Calculated properties

Task: estimate the LDA result for Pca2₁ HfO₂ ((111) film at +3% in-plane biaxial strain, single-domain switching via the tetragonal structure) (remark: the same calculation in r2SCAN+rVV10 missed its lab check; the tetragonal structure is no minimum here, so the path may pass by others; real films switch at far lower fields).
Answer: forward intrinsic coercive field (maximum-slope estimate from the switching path) 10.1 MV/cm and intrinsic coercive field for backward switching, from the steepest slope of the energy path 10.3 MV/cm

Q: What does r²SCAN+rVV10 give for polar orthorhombic (Pca21) Hf0.5Zr0.5O2 with Er on 6.25% of the cation sites and compensating vacancies on 1.56% of the O sites (stress-free, one quasi-random Hf15Zr15Er2O63 cell, uniform polarization reversal with the polar and spacer layers swapping roles)?
A: The average anion displacement during polarization switching, measured against the cations is 0.536 angstrom and the effective anion charge averaged over the switching path is -1.96 e.

Q: What does ωB97X-D3(BJ) give for gaseous GeF(OH) (name: fluoro(hydroxo)germanium)?
A: The zero point energy (ZPE) is 0.422 eV.

Q: What does rev-vdW-DF2 give for an ordered monolayer of the alcohol C18H38O (R-OH → RO* + ½ H2, R = octadecyl) on clean molybdenum (110) surface (Γ = 4.77 molecules nm⁻², 1/cell) (remark: not checked against measurements)?
A: The reaction energy per molecule relative to the uncoated surface and gas-phase molecules (negative = favorable) is -3.11 eV, the grafting energy per unit area from the vapour onto the ungrafted surface (negative = favourable) is -14.8 eV/nm² and the φ (uncoated substrate) is 4.82 eV.

Task: estimate the r2SCAN result for a Ga atom (bonded to 4 O; 3.57 Å from the defect) at an O vacancy holding two H (charge 0; as two H on metals; the missing O was bonded to 1 In, 1 Ga and 1 Zn; nearest metals Ga at 1.7 Å, Zn at 1.8 Å, In at 2.7 Å, Zn at 2.8 Å and In at 3.5 Å) in amorphous InGaZnO4 of low density (5.24 g/cm³) (remark: not checked against measurements; a learned potential made the glass; with the core hole its sign may differ).
Answer: Ga 1s binding energy shift in the initial-state approximation, relative to the Ga mean in the pristine film 0.16 eV and initial-state Ga 1s core-level binding energy shift relative to the same atom in the defect-free structure 0.04 eV

Q: What does HSE06 on r²SCAN geometries give for a Ga atom (bonded to 5 O at 1.91 to 1.98 Å) in a-InGaO (In:Ga = 1:5) (pristine structure from quench run 2) (remark: such values missed their lab check; a learned potential made the glass)?
A: The quadrupole interaction constant C_Q of the ⁷¹Ga nucleus is 26.0 MHz.

Task: estimate the LDA on r²SCAN+rVV10 geometries result for a free-standing (101) film of 8 cation layers cut from polar orthorhombic (Pca21) ZrO2 (polar axis c, with 1 × (O replaced by N on the positive face and H⁺ added on the negative face) per 37 Å² cell) (remark: not checked against measurements).
Answer: surface energy (mean of both faces, relative to the crystal and free NH3 and H2O at 0 K) 1.98 J m⁻², formation energy relative to bulk monoclinic P21/c and gas-phase NH₃ and H₂O at 0 K 613.7 meV per cation, total energy of the corresponding bulk phase relative to the bulk m-phase (P21/c) 40.1 meV per cation and reaction energy per pair of surface charges added to the bare film, consuming NH₃ and releasing H₂O (negative = favorable) -0.186 eV

Q: What does vdW-DF2 give for the HF adsorption complex on clean Ir(111) (intact molecule, surface coverage 0.98 nm^-2) (remark: the same calculation in r2SCAN+rVV10 missed its lab check)?
A: The binding energy to the surface (negative if bound) is -0.15 eV.

Q: What does HSE06 + Boltzmann transport with a constant mean free path give for Pd₃Pb₂As [Cmc2₁] (r2SCAN-relaxed structure, c < b < a) (remark: not checked against measurements)?
A: The transverse orbital magnetoresistance Δρ/ρ at Bλ = 100 T nm (averaged over three axes) is 1.9 %, the transverse orbital magnetoresistance Δρ/ρ at Bλ = 1000 T nm (averaged over three axes) is 44 %, the longitudinal orbital magnetoresistance Δρ/ρ at Bℓ = 100 T nm, averaged over three axes is 0.62 % and the longitudinal orbital magnetoresistance Δρ/ρ at Bℓ = 1000 T nm, averaged over three axes is 12 %.

Task: estimate the DD-PBE0 result for F_O in amorphous In-Ga-Zn-O (In:Ga:Zn = 2:3:1) (at the oxygen site bound to gallium at 1.85 and 2.02 Å and to indium at 2.09 Å before defect formation) (remark: a learned potential made the glass; not checked against measurements; one site in one model).
Answer: O vacancy filling energy relative to ½F₂ (q = 0 empty, q = +1 filled, E_F at the CBM, negative if exothermic) -4.11 eV and O vacancy filling energy relative to ½F₂ (q = +2 empty, q = +1 filled, E_F at the CBM, negative if exothermic) -4.62 eV

Task: estimate the transition-state theory on r²SCAN+rVV10 result for the reaction C5H13O3Si* + H2 → C5H14O3Si + H* at a full inhibitor layer of trimethoxy(propyl)silane (bound by Si(nPr)(OMe)3 + H* → SiC5H13O2* + CH4O; 2.0 per nm²) on amorphous TiO₂ with 4.1 OH per 100 Å² of surface (1.46 nm² periodic slab, gas held at 10 Pa) (remark: this method missed its lab check on layers' densities and losses; one patch of a glass that a learned potential made; the loss may only thin the layer; with estimated vibrations).
Answer: log10 of the net turnover frequency in s⁻¹ at 150 °C, neglecting competing reactions -22.7, log10 of the net turnover frequency in s⁻¹ at 250 °C, neglecting competing reactions -16.6, log10 of the net turnover frequency in s⁻¹ at 350 °C, neglecting competing reactions -13.2 and log10 of the net turnover frequency in s⁻¹ at 450 °C, neglecting competing reactions -11.1

Q: What does PBE0-D3(BJ) give for the gas-phase reaction SiMe3(O2CH) → SiHMe3 + CO2 (remark: not checked against measurements)?
A: The single-step barrier height in enthalpy at 298 K is 218.9 kJ/mol and the one-step activation entropy at 298 K and 1 bar is -6 J/(mol K).

Task: estimate the rev-vdW-DF2 result for the band of the torsion of CH3 bonded to N (one mode per cell) at the reacting site after the step Hf(NEtMe)4 → Hf(NEtMe)3* + NEtMe* on clean silicon (100) surface with p(2×2) dimer buckling (1.2 nm² surface cell) (remark: not checked against measurements; the product may have lower forms).
Answer: integrated IR absorption intensity per cell, polarised along the surface normal 0.0 km/mol

Q: What does harmonic transition-state theory on optB88-vdW//rev-vdW-DF2 give for the reaction Ti(Cp)* → Ti* + (Cp)* on Al-terminated Al3Ti(110) (remark: the same calculation in rev-vdW-DF2 missed its lab check on barriers)?
A: The log10 of the forward rate constant in s⁻¹ at 200 °C is -12.1, the log10 of the forward rate constant in s⁻¹ at 300 °C is -7.7, the log10 of the forward rate constant in s⁻¹ at 400 °C is -4.7 and the lg(k_rev/s⁻¹) at 300 °C, site-normalised, unit coverages is 8.8.

Q: What does HSE06 give for Sbᵢ migration in zinc-blende Si₀.₅Ge₀.₅ [F4̄3m] (an ordered alloy, path: the lowest for long-range travel within one plane, charge -1) (remark: a rival form or path lies close; not checked against measurements)?
A: The lowest principal value of the elastic dipole difference, saddle point minus orientation-averaged ground state (positive = expansive) is -5.2 eV, the ΔP_2 (ΔP_1 ≤ ΔP_2 ≤ ΔP_3), principal values of the saddle-point elastic dipole minus the orientation-averaged ground-state dipole, positive = expansive is 0.3 eV and the highest principal value of the activation elastic dipole tensor (saddle point minus orientation-averaged ground state, positive for expansion) is 9.3 eV.

Task: estimate the transition-state theory on optB88-vdW//r²SCAN+rVV10 result for the reaction [C5H9N2]* + RuO4 → [C5H9N2]O2RuO2* at a full inhibitor layer of 1,3-dimethylimidazol-2-ylidene (bound by IMe + H* → C5H9N2*; 0.7 per nm²) on methylated a-SiO₂ representing SiOCH, with surface densities of 2.8 nm⁻² for Si-CH₃ and 1.4 nm⁻² for OH (1.45 nm² periodic slab, gas held at 10 Pa) (remark: not checked against measurements; an unconfirmed saddle; one patch of a glass that a learned potential made; the slab may have a lower form; with estimated vibrations).
Answer: Arrhenius parameter E_a for the rate constant from the adsorbed state at 250 °C 0.69 eV, log10 of the rate constant from the adsorbed state in s⁻¹ at 250 °C 5.3 and log10 of the site-normalized forward reaction rate in s⁻¹ at 250 °C, treating the reaction as irreversible -1.9

Q: What does HSE06 ΔSCF on r²SCAN geometries give for a Ga atom (neighbours O at 1.87, 1.88, 1.89, 1.93 and 2.15 Å; nearest metal Ga at 3.10 Å) in amorphous mixed oxide of indium, gallium and zinc in the atomic proportions 1:1:2 (pristine structure from quench run 4) (remark: not checked against measurements; a learned potential made the glass)?
A: The Ga 2p BE shift vs. mean Ga BE of the defect-free film is -0.11 eV.

Task: estimate the ωB97X-D3(BJ) result for gaseous Pd(OAc) (name: (acetato)palladium).
Answer: zero point energy (ZPE) 1.385 eV, lowest harmonic frequency 36 cm-1 and highest harmonic vibrational frequency 3189 cm-1

Q: What does harmonic transition-state theory on r²SCAN+rVV10//rev-vdW-DF2 give for the reaction RuCp2* + O* → Ru(cyclo[CCHCHCHCH])(Cp)* + OH* on Ru(0001) (remark: the same calculation in rev-vdW-DF2 missed its lab check on barriers)?
A: The log10 of the forward rate constant in s⁻¹ at 200 °C, per site at unit coverages is 3.4, the log10 of the forward rate constant in s⁻¹ at 300 °C, per site at unit coverages is 5.0, the log10 of the forward rate constant in s⁻¹ at 400 °C, per site at unit coverages is 6.1 and the lg(k_rev/s⁻¹) at 300 °C, site-normalised, unit coverages is -10.5.

Q: What does CCSD(T)//ωB97X-D3(BJ) give for the ligand redistribution MoOF₄(g) + SiH₂Cl₂(g) → MoH(O)F₃(g) + SiHCl₂F(g) (remark: not checked against measurements)?
A: The ΔH_r(T = 298 K) is -37.7 kJ/mol.

Q: What does RPBE//rev-vdW-DF2 give for the SiH adlayer on the Si-terminated TaSi₂(101̄2) surface (supercell area of 1.53 nm²) (remark: not checked against measurements; the surface itself rearranges; at best metastable in rev-vdW-DF2)?
A: The adlayer formation energy per adsorbate at 13.8/nm², with gaseous SiH₄ and H₂ as reference states is 0.18 eV and the adlayer formation energy per adsorbate at 14.4/nm², with gaseous SiH₄ and H₂ as reference states is 0.25 eV.

Q: What does r²SCAN-D4/SMD//B3LYP-D4 with no outer waters give for the aqueous conversion of [Sb(C3H2O4)(OH)(H2O)] (seesaw, singlet, ligand bound by 2 carboxyl O) to [Sb(C3H3O4)(OH)2] (trigonal pyramidal, singlet, ligand bound by 1 carboxyl O, protonated at carboxyl O) (balanced by liquid water; ligand, in any protonation state: malonate) (remark: not checked against measurements)?
A: The standard ΔG at 25 °C is 5.3 kJ/mol.

Task: estimate the PBE0-D3(BJ) result for gaseous OsO4.
Answer: coordination bond length Os-O, central atom to ligand 1.686 angstrom, IAO atomic charge at the Os centre 2.27 e and net atomic charge of the central osmium atom by Bader partitioning 2.87 e

Task: estimate the r²SCAN+rVV10 result for polar orthorhombic (Pca21) ZrO2 with Ti on 6.25% of the cation sites ((111) film at -1% biaxial strain, one quasi-random Zr30Ti2O64 cell) (remark: not checked against measurements).
Answer: direction-averaged clamped-strain static permittivity 26.2, clamped out-of-plane dielectric constant of the film (static) 26.8, direction-averaged optical permittivity 5.18, static dielectric constant along the long a axis at fixed strain 22.3, static dielectric constant along b at fixed strain 28.0 and ε_c at fixed strain (static, polar axis) 28.2